- Ca2Rh3Pt (space group No. 166), at 7.5 GPa: DFT (PBEsol) density of electronic states g(E) within roughly 0.2 eV on either side of the Fermi level 0.756 states/eV per atom